| Formula | Symmetry | System | Method | Surface energy [J/m²] |
|---|---|---|---|---|
| La3Lu5Pd4 | Pm | (210) surface plane | r2SCAN | 1.05 |
| PtAs2 | Pa-3 | (100) surface plane | r2SCAN | 1.23 |